Calculated properties

formula; system; functional; remark; result
clean Si(001)-2×1; reaction SiH3Cl(g) → SiH2Cl* + H* (dissociative adsorption) at the two atoms of one dimer (bare Si and bare Si), 2.36 nm² cell; RPBE//r2SCAN+rVV10; r2SCAN+rVV10 missed its lab check on barriers; "ΔE‡ (from the adsorbed state) 0.15 eV; E_TS relative to separated reactants 0.13 eV; ΔE‡_rev 1.77 eV"
amorphous SiO2 with 4.1 OH per nm²; reaction O-H* + SiMe3(NC4H8) → O-SiMe2(NC4H8)* + CH4 (first ligand exchange), 1.45 nm² cell; r2SCAN+rVV10; "this method missed its lab check on barriers; a barrierless path may exist; one patch of a glass that a learned potential made; the reference surface relaxed to a lower form"; "ΔE‡ (from the adsorbed state) 1.59 eV; E_TS relative to separated reactants 0.45 eV; reverse activation energy from the adsorbed products 2.39 eV"